Compound & Symmetry & Case & Theory & Remark & Result \\
\hline
Mo5W2Nb & #139 & - & PBEsol & - & average DOS within approximately ±0.4 eV of the Fermi level 0.505 states/eV per atom \\
Ge7Si5 & Pm & neutral Si vacancy (site 4 of 5), 24-atom cell & HSE06 & - & computed HOMO-LUMO gap 0.000 eV \\
GaSe (gallium(II) selenide) & - & neutral antisite Se on the Ga sublattice in a sheet, supercell size: 36 atoms & HSE06 & doubtful & computed largest eigenvalue gap in the neighborhood of the Fermi level 1.049 eV \\
Sn2GaPtBa & #107 & - & PBEsol & - & unit-cell parameter a 4.752 Å; unit cell dimension c 10.88 Å \\
Ag5Pd2 & #2 & neutral missing Ag atom (next to 6 Ag and 6 Pd), supercell size: 28 atoms, chemical potential limit: Ag-rich & PBEsol & - & ΔE_f 1.45 eV \\
Ga3In5P4As4 & #8 & Ge-for-Ga substitution (site 2 of 3), sublattice concentration 1/6 & r2SCAN & - & unit-cell parameter a 27.06 Å; b 4.174 Å; unit cell dimension c 7.157 Å; mean distance between the dopant and its 4 nearest neighbours 2.506 Å; volume change per atom 0.916 % \\
Sn2GeTe4 & P-1 & - & PBEsol & - & average DOS within approximately ±0.4 eV of the Fermi level 0.387 states/eV per atom \\
AuV & #129 & neutral interstitial C, relative to the pure elements, supercell of 32 atoms & r2SCAN & - & ΔE_f 3.05 eV \\